Calculated properties

hafnium oxide (HfO2) (space group Pca21), Ta substitutional on Hf, net spin 1 μB at charge -2 and 0 μB at charge -3, in a metastable form at charge -3 / HISS (remark: one charge is never the lowest (negative U); a lower electronic state was found; such barriers missed their lab check, and real ones can be far lower) / classical electron capture barrier at charge -2 from the configuration coordinate diagram: 0.07 eV / electron capture barrier from Marcus theory (initial charge state -2): 0.04 eV
β-silicon nitride, C substitutional on N, on the N site with 3 Si neighbours at a mean 1.74 Å, net spin 1 μB at charge 0 and 0 μB at charge -1, in a metastable form at charge 0 / DD-r²SCAN (remark: from an extrapolated curve; such barriers missed their lab check, and real ones can be far lower) / classical hole trapping barrier from configuration-coordinate potential energy curves, defect charge -1 before capture: 1.13 eV
silicon (Si), vacancy–H defect pair (v_Si–H_i), net spin 1 μB at charge 0 and 2 μB at charge -1 / HSE06 (remark: the spin is unsure; the carrier changes its orbital on the way; from an extrapolated curve; such barriers missed their lab check, and real ones can be far lower) / classical electron capture barrier at charge 0 from the configuration coordinate diagram: 0.01 eV
4H-silicon carbide (space group P63mc), Rh in an interstitial position, net spin 1 μB at charge +2 and 2 μB at charge +1 / DD-r²SCAN (remark: the spin is unsure; the carrier changes its orbital on the way; from an extrapolated curve; such barriers missed their lab check, and real ones can be far lower) / classical hole trapping barrier from configuration-coordinate potential energy curves, defect charge +1 before capture: 0.27 eV
alpha-quartz silica (space group P3221), missing Si atom, net spin 1 μB at charge -1 and 0 μB at charge -2, in a metastable form at charge -2 / r²SCAN (remark: one charge is never the lowest (negative U); such barriers missed their lab check, and real ones can be far lower) / classical electron capture barrier at charge -1 from the configuration coordinate diagram: 0.83 eV / electron capture barrier from Marcus theory (initial charge state -1): 0.88 eV / Marcus barrier for hole capture in charge state -2: 1.17 eV
IGZO (InGaZnO4) (space group P2/m), W substitutional on In, with its cations ordered, on the In site with 6 O neighbours at a mean 2.19 Å, net spin 1 μB at charge +2 and 2 μB at charge +1 / DD-r²SCAN (remark: from an extrapolated curve; such barriers missed their lab check, and real ones can be far lower) / classical hole trapping barrier from configuration-coordinate potential energy curves, defect charge +1 before capture: 1.32 eV
gallium nitride (GaN), Sr substitutional on Ga, net spin 1 μB at charge 0 and 0 μB at charge -1 / HISS (remark: such barriers missed their lab check, and real ones can be far lower) / classical electron capture barrier at charge 0 from the configuration coordinate diagram: 1.58 eV / electron capture barrier from Marcus theory (initial charge state 0): 1.62 eV / Marcus barrier for hole capture in charge state -1: 0.05 eV